| compound | case | method | remark | result |
|---|---|---|---|---|
| gaseous SnCl3(OiPr) | name: trichloro(isopropoxo)tin | G0W0@ωB97X-D3(BJ)//ωB97X-D3(BJ) | not checked against measurements | binding energy of occupied level 14 counted down from the HOMO, degenerate levels counted once 19.8 eV; binding energy of occupied level 15 counted down from the HOMO, degenerate levels counted once 22.9 eV; binding energy of occupied level 16 counted down from the HOMO, degenerate levels counted once 24.9 eV; binding energy of occupied level 17 counted down from the HOMO, degenerate levels counted once 25.2 eV; binding energy of occupied level 18 counted down from the HOMO, degenerate levels counted once 25.9 eV; binding energy of occupied level 19 counted down from the HOMO, degenerate levels counted once 30.8 eV |
| gaseous Sn(NEtMe)4 | name: tetrakis(ethylmethylamido)tin | G0W0@ωB97X-D3(BJ)//ωB97X-D3(BJ) | not checked against measurements | binding energy of occupied level 14 counted down from the HOMO, degenerate levels counted once 14.5 eV; binding energy of occupied level 15 counted down from the HOMO, degenerate levels counted once 15.0 eV; binding energy of occupied level 16 counted down from the HOMO, degenerate levels counted once 15.3 eV; binding energy of occupied level 17 counted down from the HOMO, degenerate levels counted once 15.7 eV; binding energy of occupied level 18 counted down from the HOMO, degenerate levels counted once 16.0 eV; binding energy of occupied level 19 counted down from the HOMO, degenerate levels counted once 16.9 eV |
| gaseous ZnEt(NEt2) | name: (diethylamido)(ethyl)zinc | G0W0@ωB97X-D3(BJ)//ωB97X-D3(BJ) | not checked against measurements | binding energy of occupied level 14 counted down from the HOMO, degenerate levels counted once 15.8 eV; binding energy of occupied level 15 counted down from the HOMO, degenerate levels counted once 16.4 eV; binding energy of occupied level 16 counted down from the HOMO, degenerate levels counted once 16.4 eV; binding energy of occupied level 17 counted down from the HOMO, degenerate levels counted once 19.2 eV; binding energy of occupied level 18 counted down from the HOMO, degenerate levels counted once 19.9 eV; binding energy of occupied level 19 counted down from the HOMO, degenerate levels counted once 20.1 eV |
| gaseous TeMe(NiPr2) | name: (diisopropylamido)(methyl)tellurium | G0W0@ωB97X-D3(BJ)//ωB97X-D3(BJ) | not checked against measurements | binding energy of occupied level 14 counted down from the HOMO, degenerate levels counted once 16.2 eV; binding energy of occupied level 15 counted down from the HOMO, degenerate levels counted once 17.2 eV; binding energy of occupied level 16 counted down from the HOMO, degenerate levels counted once 19.3 eV; binding energy of occupied level 17 counted down from the HOMO, degenerate levels counted once 19.7 eV; binding energy of occupied level 18 counted down from the HOMO, degenerate levels counted once 22.2 eV; binding energy of occupied level 19 counted down from the HOMO, degenerate levels counted once 22.6 eV |
| gaseous MgCp(tBu) | name: (tert-butyl)(cyclopentadienyl)magnesium | G0W0@ωB97X-D3(BJ)//ωB97X-D3(BJ) | not checked against measurements | binding energy of occupied level 14 counted down from the HOMO, degenerate levels counted once 21.7 eV; binding energy of occupied level 15 counted down from the HOMO, degenerate levels counted once 22.5 eV; binding energy of occupied level 16 counted down from the HOMO, degenerate levels counted once 24.4 eV; binding energy of occupied level 17 counted down from the HOMO, degenerate levels counted once 27.0 eV |
| gaseous AlMe2(dmp) | name: (3-dimethylaminopropyl)dimethylaluminium | G0W0@ωB97X-D3(BJ)//ωB97X-D3(BJ) | not checked against measurements | binding energy of occupied level 14 counted down from the HOMO, degenerate levels counted once 17.2 eV; binding energy of occupied level 15 counted down from the HOMO, degenerate levels counted once 18.9 eV; binding energy of occupied level 16 counted down from the HOMO, degenerate levels counted once 20.7 eV; binding energy of occupied level 17 counted down from the HOMO, degenerate levels counted once 21.0 eV; binding energy of occupied level 18 counted down from the HOMO, degenerate levels counted once 22.3 eV; binding energy of occupied level 19 counted down from the HOMO, degenerate levels counted once 23.8 eV |